At the HSE06 on r2SCAN geometries level, the recoil ejection of F from the surface of (-111) surface of monoclinic HfO2, hydroxylated with 2.3 terminal and 2.3 bridging OH groups per nm², after exchange of OH for F at 3.1 per nm² (1.31 nm² slab at 0 K, F launched along the outward normal from 1.11 Å below the top atom, 2 bonds to substrate Hf) (remark: not checked against measurements) shows a vertical dissociation energy for removing a neutral fluorine atom at fixed geometry of 7.18 eV.
According to DFT-r2SCAN, TaAl3 (tantalum trialuminide) (I4/mmm, #139) (D0₂₂, uniaxial tension along [111], other stresses relaxed) (remark: past the first instability in r2SCAN) has a volume change at 30% tensile strain of 18.2 %.
According to DFT-r2SCAN, a vacancy–Al defect pair (VGa–AlZn) in InGaZnO4 (IGZO) (P2/m, #10) (ordered cation arrangement, net magnetization 1 μB (q = -1), 0 μB (q = -2)) (remark: one charge is never the lowest (negative U); the same atoms are lower as another defect; such values missed their lab check) has a reorganization energy in charge state -1, from the optimized geometry of charge state -2 of 0.42 eV, a S (q = -1, from the q = -2 geometry) of 8.6, an effective phonon energy ħΩ in charge state -1, along the -1/-2 configuration coordinate of 32 meV, a reorganization energy in charge state -2, from the optimized geometry of charge state -1 of 0.46 eV, a S (q = -2, from the q = -1 geometry) of 9.3 and an effective phonon energy ħΩ in charge state -2, along the -1/-2 configuration coordinate of 34 meV.
According to r2SCAN on HSE06 geometries, Ir at an interstitial site (Ir_i) in GaN (gallium nitride) (charge +2, spin 1/2, about Cs symmetry, nucleus: Ga with 4 N at 1.90 to 1.92 Å, 3.49 Å from the atom with the most spin) (remark: this charge is never the stable one) has a ⁶⁹Ga quadrupole coupling constant of 25.0 MHz and a spin-up minus spin-down electron count in the atom's Voronoi cell of 0.012 electrons.